Calculated properties

According to r²SCAN+rVV10, initially adsorbate-free monoclinic HfO2(-111) after uptake of 1.5 HCl per nm² (1.31 nm^2 surface supercell) (remark: from a provisional projection) has a ⟨ICOHP⟩ of intact Hf–O back bonds, before modification, surface Hf sites taking up 1 added Cl of -4.89 eV and an ICOHP_avg,after of retained Hf–O back bonds for surface Hf coordinated by 1 added Cl of -4.31 eV.
According to ωB97M-V/SMD//B3LYP-D4 with no outer waters, the aqueous conversion of [Y(C6H5O7)(H2O)5] (dodecahedral, singlet, ligand bound by 1 alcohol OH and 2 carboxyl O, protonated at coordinated alcohol O) to [Y(C6H5O7)(H2O)4] (capped trigonal prismatic, singlet, ligand bound by 1 alcohol OH and 2 carboxyl O, protonated at coordinated alcohol O) (balanced by liquid water; ligand, in any protonation state: citrate) (remark: not checked against measurements) has a ΔG° at 25 °C of 14.7 kJ/mol.
According to LAK on r²SCAN geometries, a Ga atom (bonded to 5 O at 1.90 to 2.04 Å) in amorphous In-Ga oxide (In:Ga = 2:1) (defect-free, quenched sample 2) (remark: such values missed their lab check; a learned potential made the glass) has a ⁷¹Ga C_Q of 19.3 MHz.
At the scalar-relativistic PBE0 level, a pair of neutral Hf and Bi atoms in vacuum (head-on impact, CM-frame energies, lowest electronic state obtained) (remark: not checked against measurements) shows a classical turning point at 300 eV of 1.033 Å, a classical turning point at 1000 eV of 0.783 Å and a classical turning point at 3000 eV of 0.590 Å.
At the HSE06 on r²SCAN geometries level, an O atom (bonded to 1 In, 1 Ga and 2 Zn; 2.97 Å from the defect) at an O vacancy holding one H (charge +1; as H on metal; the missing O was bonded to 1 Ga and 2 Zn; nearest metals Ga at 1.7 Å, Zn at 2.2 Å, Zn at 2.3 Å, Ga at 3.2 Å and Ga at 3.4 Å) in amorphous InGaZnO4 (remark: such values missed their lab check; a learned potential made the glass) shows a ¹⁷O C_Q of -3.06 MHz.
According to r²SCAN with HSE06 band edges, a gold dopant on a magnesium site in B1 MgO (remark: this method missed its lab check on levels) has a zero-phonon line (ZPL) for hole capture at q = -1 of 3.58 eV, a relaxation energy for hole capture in charge state -1 of 1.19 eV, an average vibrational quantum for hole capture by a center of charge -1 of 69 meV, a lower bound on the electron–phonon coupling strength (Huang–Rhys S) for hole capture at defect charge -1 of 17.2, a classical barrier ΔEb for non-radiative hole capture in the -1 charge state of 1.20 eV and an emission FWHM at 300 K for hole capture in charge state -1 of 0.72 eV.
At the HSE06 on r²SCAN+rVV10 geometries level, a free-standing (110) film of 8 cation layers cut from tetragonal (P42/nmc) Hf0.5Zr0.5O2 (indexed on a 3.6 × 3.6 × 5.2 Å cell, Hf and Zr in alternate planes, bare) (remark: not checked against measurements; it may have no barrier to the lower form; only metastable) shows a surface formation energy (mean of both faces) of 1.63 J m-2, an energy with respect to the bulk monoclinic (P21/c) phase of 457.5 meV per cation and a size of the vacuum-level shift from one face to the other of 0.01 eV.
At the HISS level, N_O in a-In2O3 (O site with original O–In bond lengths of 2.17, 2.18, 2.29 and 2.37 Å, EF at the CBM, referenced to ½N2 and ½O2) (remark: a learned potential made the glass; not checked against measurements, and a related check on crystals missed; one site in one model) shows an energy of formation for charge state +1 of 5.10 eV and an energy of formation for charge state -1 of 4.67 eV.
According to r²SCAN ΔSCF, a vacancy of La next to a vacancy of O in hexagonal La2O3 (P-3m1) (charge -1, on the O site with 4 La at 2.37 to 2.45 Å, atom: O with 3 La at 2.28 to 2.33 Å, 2.5 Å from the defect) (remark: such values missed their lab check) has an O 1s binding energy shift with respect to the corresponding site in the pristine bulk of -0.51 eV, an O 1s BE shift referenced to the mean over O sites in the pristine host of -0.38 eV, an O 1s BE shift due to initial-state effects, relative to the same lattice site in the pristine bulk of -0.48 eV and a final-state term of the O 1s CLS (referenced to the equivalent site in the defect-free bulk) of -0.03 eV.
According to DFT-r2SCAN, interstitial Li in β-Ga2O3 (C2/m) (charge +1) has an average partial charge from Bader analysis of 3 oxygen atoms 1.8 Å away from the defect center of -1.34 e, a Bader charge of one O atom 2.2 Å from the defect center of -1.33 e, a Bader charge of one Ga atom 2.3 Å from the defect center of 1.97 e, a Bader charge of one Ga atom 2.4 Å from the defect center of 1.88 e, an average partial charge from Bader analysis of 2 gallium atoms 2.6 Å away from the defect center of 1.89 e and an average partial charge from Bader analysis of 3 oxygen atoms 3.0 Å away from the defect center of -1.30 e.
At the r²SCAN+rVV10 level, interstitial tantalum in InSb-I (remark: the spin is unsure; a lower state may be missing) shows an unpaired electron number in the q = +2 state of 3 and an on-site magnetic moment of Ta in the +2 charge state, integrated over the PAW sphere of 1.67 Bohr magnetons.
According to DD-PBE0 on HSE06 geometries, an iron dopant on a silicon site in β-Si3N4 (charge +1, spin 5/2, about Cs symmetry, nucleus: Si with 4 N at 1.71 to 1.76 Å, 3.23 Å from the atom with the most spin) (remark: a state with opposed spins is lower; not HSE06's ground state; the isotropic part lacks core polarization) has an isotropic hyperfine constant a(²⁹Si) of 4.54 MHz and an anisotropic ²⁹Si hyperfine constant b (A∥ = a + 2b) of -0.41 MHz.
According to HSE06+rVV10 on r²SCAN+rVV10 geometries, an Sb adatom on suspended graphene with a V4 vacancy (a C atom plus its three nearest neighbours) (remark: the same calculation in r2SCAN+rVV10 missed its lab check) has a binding energy at the most stable site, relative to the free atom (positive = bound) of 2.55 eV, a transition-state energy for penetration relative to the free atom of -0.85 eV, an energy of the most strongly bound site measured from the adatom state on the pristine sheet of -2.36 eV and an energy change from an adatom on the pristine sheet to the transition state for crossing the sheet of -0.65 eV.
According to r²SCAN+rVV10, pyridine adsorbed on fluorinated monoclinic ZrO2(-111), with 18.0 F per nm² (coverage 0.75 per nm², intact) (remark: the surface is metastable, as it has a lower form; a bond of the surface opens) has a distortion energy of the surface on adsorption of 0.63 eV, a distortion energy of the adsorbate, E_dist,ads of 0.03 eV, an adsorbate-surface interaction energy relative to the deformed fragments of -2.05 eV and an Ec^nl contribution to E_ads of -0.38 eV.
According to DFT-r2SCAN, phosphorus substituted for aluminum at the coincidence interface of Al3Sc(111) and oxygen-terminated alpha-quartz SiO2(0001) (solute at an Al site, 0.8 Å from the interface plane, 0.87 nm² of interface per solute atom, matching 3:4 surface unit cells, rotated 30°, SiO2 at 1.7% and 1.7% strain) (remark: not checked against measurements; an idealized interface, with no sites tried inside the SiO2; the partner has distorted; a lower structure may exist) has a segregation energy from substitutional solution in the Al3Sc bulk (negative when the solute is bound) of -1.86 eV.
According to binary-encounter-Bethe (BEB) theory on Hartree-Fock orbitals with an ωB97M-V threshold, gaseous Si(SiH3)2 (name: bis(silyl)silicon) (remark: not checked against measurements) has a total EI cross section (70 eV) of 12.8 Å², a total EI cross section (100 eV) of 11.7 Å², a total EI cross section (200 eV) of 8.41 Å², a total EI cross section (500 eV) of 4.58 Å² and a total EI cross section (1000 eV) of 2.69 Å².
According to optB88-vdW//rev-vdW-DF2, the reaction Mo(N(CH3)2)* → Mo* + N(CH3)2* on Si-terminated hexagonal MoSi2(10-11) (remark: the same calculation in rev-vdW-DF2 missed its lab check; the saddle has no imaginary mode on a rigid slab) has a forward barrier Ea,fwd, referenced to the adsorbed reactant of 0.82 eV.
At the r²SCAN with HSE06 band edges + a polaron self-interaction correction level, Er on Ta's site in B-Ta2O5 (C2/c) (in the growth that favours it most, with chemical potentials relative to the elements of -8.82 eV for Er and -8.07 eV for Ta) (remark: the guest's 4f shell is frozen; not checked against measurements) shows a formation energy (charge -1, Fermi level at VBM) of 5.59 eV.
At the DFT-r2SCAN level, C bound to the Co vacancy in Co1 Si1 (P213) (C adjacent to 2 Co and 4 Si) shows a net Bader charge of carbon of -1.98 e and a Bader atomic volume of carbon of 11.4 Å³.
At the r²SCAN+rVV10//rev-vdW-DF2 level, the SiClN(CH3)2* ⟶ SiN(CH3)2* + Cl* dissociation on the mixed Ru/Si-terminated (110) facet of RuSi (CsCl type) (remark: not checked against measurements) shows a reaction energy at infinite separation of the adsorbed species of 0.53 eV.
At the r²SCAN+rVV10 level, the etch step (*Si)3SiH + H2O2(g) → (*Si)3Si(OH) + H2O(g) (H2O2 replacing H) on Si(111) with one H bonded to every outermost Si atom (1.15 nm^2 surface supercell) shows a ΔZPE of reaction (separated reactants → separated products) of 0.02 eV.
At the r²SCAN+rVV10//rev-vdW-DF2 level, α-quartz SiO2 (P3221) (remark: not checked against measurements) shows a Gibbs free energy of formation at 200 °C from solid Si and O2 gas at 1 bar (harmonic approximation) of -2.723 eV/atom, a Gibbs free energy of formation at 300 °C from solid Si and O2 gas at 1 bar (harmonic approximation) of -2.660 eV/atom and a Gibbs free energy of formation at 400 °C from solid Si and O2 gas at 1 bar (harmonic approximation) of -2.597 eV/atom.
According to r²SCAN+rVV10, B-substituted wurtzite GaN (8.33% cation-site substitution) (ε = -1% (biaxial), (0001) film, Ga44B4N48 SQS supercell, collective wurtzite-to-wurtzite inversion via the layered-hexagonal geometry) (remark: this method missed its lab check; real films switch at far lower fields) has an intrinsic coercive field from the maximum slope of the switching path, forward of 41.6 MV/cm and an intrinsic coercive field from the maximum slope of the switching path, backward of 42.4 MV/cm.
According to HSE06 on r²SCAN geometries, an O atom (bonded to 1 In, 1 Ga and 1 Zn; to 1 In, 1 Ga and 2 Zn without the defect; 2.10 Å from the defect) at an O vacancy holding one H (charge -1; as H on metal; the missing O was bonded to 1 In, 1 Ga and 2 Zn; nearest metals Zn at 1.6 Å, In at 1.6 Å, Zn at 2.1 Å, Zn at 2.4 Å and Ga at 2.9 Å) in amorphous In-Ga-Zn oxide (In:Ga:Zn = 1:1:4) (remark: such values missed their lab check; a learned potential made the glass; it may ionize in a larger cell; metals trap two of the electrons, and in HSE06 such forms are almost never as stable as charge +1) has a ¹⁷O C_Q of 3.63 MHz.
According to r²SCAN with semicore states, an O atom (bonded to 4 In at 2.13 to 2.24 Å) in amorphous InZnO_x (In/Zn = 2/1) (quenched, defect-free, sample ID 2) (remark: such values missed their lab check; a learned potential made the glass) has a ¹⁷O C_Q of 2.11 MHz.
According to r²SCAN+rVV10, the reaction Mo(NMe2)4 → C8H23MoN4* + H* (by C-H scission; Mo(NMe2)4 = tetrakis(dimethylamido)molybdenum) at a full inhibitor layer of acetylacetone (enol) (bound by Hacac → C5H7O2* + ½ H2; 3.3 per nm²), less one molecule per cell, on pristine Mo(110) (simulation cell cross-section 1.54 nm²) (remark: not checked against measurements) has an adsorbed-product state energy with respect to the isolated reactants of -1.07 eV.
At the optB88-vdW on rev-vdW-DF2 geometries level, an ordered monolayer of the phosphonic acid C4H11O3P (R-PO(OH)2 → RPO3H* + H*, R = butyl, H* on a surface anion) on bare wurtzite ZnO(10-10) (remark: not checked against measurements; a small difference, which magnifies errors; at one density or more, a proton has passed between the heads, so the equation gives their average form) shows a grafting energy per additional molecule between grafting densities of 2.98 and 3.98 nm⁻² (negative = favourable) of -2.3 eV.
At the r²SCAN+rVV10 level, the reaction Si2H6(g) → SiH3* + SiH3* (dissociative adsorption; SiH3 goes to the Si atom and SiH3 to the Ge atom) at the two atoms of one dimer (bare Si and bare Ge) on otherwise H-covered Si0.75Ge0.25(001)-2×1, strained to the lattice of Si (−1.0%) (2.36 nm² cell) (remark: this method missed its lab check on barriers; one random arrangement of the alloy) shows an activation energy with respect to the adsorbed reactant of 0.70 eV, a saddle-point energy relative to the separated reactants of 0.21 eV, a reverse activation barrier Ea(rev) of 2.60 eV and an overall activation energy, largest rise from any state to a later one of 0.70 eV.
According to RPBE, Cl at the Rh(111)/TaN(0001) coincidence interface with N-terminated WC-type TaN (areal solute density 1/1.00 nm⁻², commensurate 16:13 surface cells, θ = 13.9°, ε(TaN) = 1.5%, 1.5%) (remark: not checked against measurements; an idealized interface, with no sites tried inside the TaN) has a segregation energy at the most stable site, relative to a substitutional site in bulk Rh (negative = favorable segregation) of -1.61 eV.
According to a collision-limit estimate on ωB97M-V//PBE0-D3(BJ), the gas-phase reaction ReF2 → ReF + F (remark: not checked against measurements; a ground state's spin is unsure) has a log10 of an upper bound on the high-pressure rate constant in s⁻¹ at 200 °C of -41.3, a log10 of an upper bound on the high-pressure rate constant in s⁻¹ at 300 °C of -31.2 and a log10 of an upper bound on the high-pressure rate constant in s⁻¹ at 400 °C of -24.1.
According to LAK on r²SCAN geometries, an In atom (bonded to 5 O; 3.82 Å from the defect) at an O vacancy (charge +2; the missing O was bonded to 1 In and 2 Zn; nearest metals Zn at 2.2 Å, In at 2.6 Å, Zn at 2.9 Å, Zn at 3.2 Å and In at 3.2 Å) in amorphous In-Ga-Zn-O (In:Ga:Zn = 3:1:2) (remark: such values missed their lab check, which had only other elements; a learned potential made the glass) has a ¹¹⁵In quadrupolar coupling constant C_Q of -169 MHz.
According to ωB97X-D3(BJ), gaseous MoBr3⁻ (quintet, anion of: molybdenum tribromide) has an ω_harm (mode 1 of 6, numbered by increasing wavenumber) of 22 cm^-1, an ω_harm (mode 2 of 6, numbered by increasing wavenumber) of 54 cm^-1, an ω_harm (mode 3 of 6, numbered by increasing wavenumber) of 69 cm^-1, an ω_harm (mode 4 of 6, numbered by increasing wavenumber) of 188 cm^-1, an ω_harm (mode 5 of 6, numbered by increasing wavenumber) of 263 cm^-1 and an ω_harm (mode 6 of 6, numbered by increasing wavenumber) of 267 cm^-1.